First-principles data

[DFT-PBEsol] Be-substituted wurtzite Zn₀.₆₇Mg₀.₃₃O (4.17% cation-site substitution), stress-free, Zn₃₀Mg₁₆Be₂O₄₈ SQS supercell, one configuration (remark: not checked against measurements): vL along c at constant D = 6.82 km s⁻¹
[DFT (r2SCAN)] amorphous indium-zinc oxide (5:1 In:Zn), Zn atom (bonded to 4 O; to 5 O without the defect; 2.22 Å from the defect) at an O vacancy (charge 0; the missing O was bonded to 2 In and 1 Zn; nearest metals In at 1.2 Å, In at 2.1 Å, Zn at 2.2 Å, Zn at 3.1 Å and In at 3.4 Å) (remark: such values missed their lab check; a learned potential made the glass): ⁶⁷Zn quadrupolar coupling constant C_Q = 31.1 MHz, ηQ = 0.69
[TASK on r2SCAN geometries] GaSb (F-43m) with S on 6.25% of the Sb sites (1.1×10²¹ cm⁻³), periodic array of neutral dopants, at the undoped r2SCAN+rVV10 lattice, no spin-orbit coupling (remark: the same calculation in HSE06 missed its lab check): computed Δ(EC − EV) of the pristine host with the same density n of jellium-compensated electrons = -0.013 eV
[r2SCAN+rVV10] uncovered (111) face of CoSi₂ with a terminal silicon–cobalt–silicon trilayer, surface Si atom (bonded to 3 Co and 2 Si, and to Br and Ti of the adsorbate; 0.1 Å below the adsorbate-free surface's top heavy atom; one of 2 alike) beside intact adsorbed TiBr4, surface coverage 0.91 nm⁻² (remark: partly dissociated, with a bond stretched by over 18%; at best metastable, as a reacted form is lower): d_min(Si–Co) = 2.18 Å, maximum Si–Co bond length = 2.30 Å, min. Si-Si bond distance = 2.55 Å, max. Si-Si bond distance = 2.57 Å, length of the Si-Br bond to the adsorbed species = 2.47 Å, length of the Si-Ti bond to the adsorbed species = 2.87 Å
[LAK on r2SCAN geometries] amorphous In-Ga oxide (In:Ga = 1:2), O atom (bonded to 1 In and 2 Ga; 3.63 Å from the defect) at an O vacancy holding two H (charge +2; as one H on metal and a hydroxyl; the missing O was bonded to 3 Ga; nearest metals Ga at 1.8 Å, Ga at 2.3 Å, Ga at 2.7 Å, Ga at 3.0 Å and Ga at 3.0 Å) (remark: such values missed their lab check; a learned potential made the glass): ¹⁷O QCC (C_Q) = 5.69 MHz
[optB88-vdW//rev-vdW-DF2] the reaction cyclo[CCHCHCHCH]* → cyclo[CCCHCHCH]* + H* on Al/Cu-terminated θ-CuAl2(101) (remark: not checked against measurements): reaction energy E_rxn, non-interacting separate adsorbates = 0.28 eV
[LC-ωPBE-D3(BJ)/SMD//B3LYP-D4] Hf–O bond cleavage in HfF₃-OHf(OH)₃ (a cluster model of HfO₂) by HF in aqueous solution, 3 additional explicit waters, etchant concentration 1 mol/L, via initial coordination of the entering group to the metal (remark: this method missed its lab check; the change with temperature is unreliable; the metal has fewer neighbors than in many solids, so may react far more easily than its film; the metal may hold too few waters; ωB97M-V's barriers on metals are below measured ones; forms with a further bridge, which can be much lower, were left out): log₁₀(k_TST/s⁻¹) per bond (80 °C, [etchant] = 1 M) = 3.1
[HISS] diamond-cubic germanium, nitrogen-carbon pair (NGe–CGe), total magnetic moment 1 μB for q = -2 and 0 μB for q = -3 (remark: it has rearranged away from the named sites; one charge is never the lowest (negative U); such values missed their lab check): photon energy of vertical emission on electron capture at charge -2, if radiative = 0.09 eV, vertical absorption energy for exciting an electron from the defect at charge -3 to the conduction band = 0.36 eV, Eem for hole capture at q = -3 (vertical, if radiative) = 0.70 eV, vertical valence-band-to-defect transition energy, initial charge -2 = 0.97 eV
[PBEsol on HSE06 geometries] monoclinic zirconium oxide in #14, substitutional osmium on the zirconium site (OsZr), charge 0, spin 1, about C1 symmetry, nucleus: Zr with 7 O at 2.06 to 2.33 Å, 3.36 Å from the atom with the most spin (remark: hardly checked against measurements for such a metal; the isotropic part is numerically unsure by about 3 MHz; the isotropic part lacks core polarization): ⁹¹Zr isotropic hyperfine coupling constant = -10.0 MHz
[r2SCAN-D4//ωB97X-D3(BJ)] CoCl₂···Si₂H₆ precursor complex on the gas-phase silylation pathway to Co(SiH₃)Cl + SiH₃Cl, S = 3/2 (remark: not checked against measurements): H − H(separated reactants) at 298 K = -47.8 kJ mol⁻¹
[r2SCAN+rVV10] hexagonal boron nitride in #194, layered hexagonal polymorph, sheared along [-12-10] on (10-10) planes, other stresses relaxed (remark: past the first instability in r2SCAN+rVV10): shear force per unit deformed area at 24.5% shear strain = 78.2 GPa, shear force per unit deformed area at 28% shear strain = 85.7 GPa, shear force per unit deformed area at 31.5% shear strain = 91.0 GPa, shear force per unit deformed area at 35% shear strain = 94.4 GPa, shear force per unit deformed area at 38.5% shear strain = 95.6 GPa, shear force per unit deformed area at 42% shear strain = 94.1 GPa
[binary-encounter-Bethe (BEB) theory on G0W0 levels//ωB97X-D3(BJ)] gaseous AuMe(NH3), name: ammine(methyl)gold (remark: not checked against measurements): Maxwellian-averaged ionization rate coefficient at an electron temperature of 2 eV = 8.1e-16 m³/s, Maxwellian-averaged ionization rate coefficient at an electron temperature of 3 eV = 5.2e-15 m³/s, Maxwellian-averaged ionization rate coefficient at an electron temperature of 5 eV = 2.8e-14 m³/s, Maxwellian-averaged ionization rate coefficient at an electron temperature of 10 eV = 1.2e-13 m³/s
[RPBE ΔSCF on r2SCAN+rVV10 geometries] clean (100) facet of the cubic polymorph of TaN (distorted structure), C atom (bonded to 2 H and 2 C) of intact adsorbed EtCOOH, surface coverage 0.65 nm⁻² (remark: its lab check passed, but had no case like this; the thin slab distorts; the surface is metastable, as it has a lower form; the slab is probably too thin, so it may be 0.4 eV off; at best metastable, as a reacted form is lower; the hole is probably overscreened in this small cell): BE(C 1s) relative to the Fermi edge with single-line experimental calibration = 286.07 eV
[RPBE ΔSCF on r2SCAN+rVV10 geometries] (111) face of TiN with NH filling all positions of the missing next nitrogen layer, I atom (in I3Ti; bonded to Ti; accepting an H bond from N; one of 3 alike) of the adsorbed product of the step N-H* + TiI4 → N-TiI3* + HI, surface coverage 1.08 nm⁻² (remark: its lab check passed, but had no case like this; an idealized termination; the product may have lower forms): BE(I 3d5/2) relative to the Fermi edge with single-line experimental calibration = 618.61 eV
[r2SCAN+rVV10] a (001) superlattice of anatase TiO2 and SiO2, 2 and 1 cation planes in turn, stress-free, space group C2/c (remark: not checked against measurements): effective number of neighbours coordinating silicon = 5.8, maximum Si displacement from the ideal position = 0.22 Å, maximum O displacement from the ideal position = 0.47 Å
[HISS] wurtzite AlN in P63mc, Re on Al's site, net spin 4 μB at charge 0 and 5 μB at charge -1, in a metastable form at charge 0 (remark: such values missed their lab check): full width at half maximum of the emission band at 0 K for electron capture at charge 0 = 0.48 eV, emission bandwidth at 0 K for hole capture by a center of charge -1 = 0.47 eV
[HSE06 on r2SCAN geometries] amorphous indium-zinc oxide (1:1 In:Zn), In atom (bonded to 6 O; to 5 O without the defect; 2.04 Å from the defect) at an O vacancy with one H 4.2 Å away (charge +1; as H on metal; the missing O was bonded to 3 In and 1 Zn; the metals nearest to the vacant site are In at 2.0 Å, In at 2.3 Å, In at 2.5 Å, Zn at 2.6 Å and Zn at 2.6 Å) (remark: such values missed their lab check, which had only other elements; a learned potential made the glass): ¹¹⁵In NQCC (C_Q) = -162 MHz
[transition-state theory on r2SCAN+rVV10 with PBEsol's prefactor] single Au atom adsorbed on Rh(111) (remark: this method missed its lab check on barriers; the slab's magnetism may be an artefact; only a scale, as the barrier is under 3 kT): surface-diffusion hop rate per path, lowest-barrier direction, 250 °C = 6.4e+10 s⁻¹, surface-diffusion hop rate per path, lowest-barrier direction, 400 °C = 1.2e+11 s⁻¹
[ωB97M-V/SMD//B3LYP-D4] aqueous-phase scission of the Si-C linkage by HF with H₃O⁺ in the Si(OH)₂F-CH₃ cluster representing a low-κ organosilicate dielectric, 3 more waters included explicitly, 1 mol dm⁻³ etchant with its components already associated, proceeds associatively (remark: this method missed its lab check): gas-phase electronic energy term in the Gibbs free energy barrier ΔG‡ at 25 °C = 54.0 kJ mol⁻¹, implicit-solvent correction to the activation free energy at 25 °C = 27.8 kJ mol⁻¹, vibrational zero-point term in the activation Gibbs energy at T = 25 °C = 12.1 kJ mol⁻¹, thermal enthalpy part of the Gibbs energy barrier at 25 °C = -2.3 kJ mol⁻¹, −TΔ‡S (25 °C) = 58.5 kJ mol⁻¹
[optB88-vdW//rev-vdW-DF2] AlH3(N(CH3)3) adsorbed on Al/Co-terminated CoAl(110) precovered with 17.6 Co per nm², cell cross-section 0.91 nm^2 (remark: the same calculation in rev-vdW-DF2 missed its lab check on clean surfaces; an adsorbed state may be short-lived; it may split as it lands): adsorption energy E_ads (negative = bound) = -2.87 eV, ΔE_ads relative to the clean surface (positive = weaker adsorption) = 0.43 eV
[TASK] an O vacancy with added SH near the interface of amorphous HfO2 on amorphous In2O3, 0.6 Å into the amorphous In2O3 from interface 1 (remark: one site in one model; a metastable level in HSE06; the glass itself may hold the carrier; the passivant doesn't stay bonded at the defect; includes a wider rearrangement of the stack; its depth differs with its charge; the same calculation in HSE06 missed its lab check): ε(+5/+4) − E_VBM, a-In₂O₃ = 1.41 eV
[DFT (r2SCAN)] 2H-tungsten(IV) selenide in #194, vacancy-nitrogen pair (VSe–NSe), 2H polytype, at the measured lattice, charge +1, C3v symmetry, atom: the defect's N, with 3 W as neighbours: on-site force constant along the stiffest axis (all other atoms fixed) = 25.9 eV/Å², on-site force constant along the intermediate principal axis (all other atoms fixed) = 25.6 eV/Å², on-site force constant along the softest direction (all other atoms fixed) = 8.49 eV/Å²
[harmonic transition-state theory on RPBE//rev-vdW-DF2] the reaction AlClI2* → AlClI* + I* on Al/Cu-terminated η2-CuAl(001) (axes b < c < a): log10(k1/s⁻¹), forward step, T = 200 °C = 9.2, log10(k1/s⁻¹), forward step, T = 300 °C = 9.8, log10(k1/s⁻¹), forward step, T = 400 °C = 10.3, log10(k_rev/s⁻¹) at 300 °C, per site at unit coverages = 10.6, base-10 logarithm of the reactive sticking coefficient at 300 °C = 0.0
[r2SCAN+rVV10//rev-vdW-DF2] CHOH(ads) on Ir(211) at a preadsorbed hfac coverage of 1.6 nm⁻², 1.82 nm² cell, hfac: hexafluoroacetylacetonate (remark: the same calculation in rev-vdW-DF2 missed its lab check on clean surfaces; the clean surface's cell may differ in width): ΔE_ads relative to the clean surface (positive = weaker adsorption) = -0.06 eV